Simulation summary

crystal, case, functional, remark, QCC C_Q for Zn-67 [MHz]
reduced-density amorphous InGaZnO4 (ρ = 5.24 g cm⁻³), "Zn atom (bonded to 4 O; 1.93 Å from the defect) at an O vacancy (charge 0; the missing O was bonded to 2 Ga and 1 Zn; nearest metals Ga at 1.5 Å, Ga at 1.6 Å, Zn at 1.9 Å, Zn at 3.1 Å and Ga at 3.7 Å)", HSE06 on r2SCAN geometries, such values missed their lab check; a learned potential made the glass, -21.1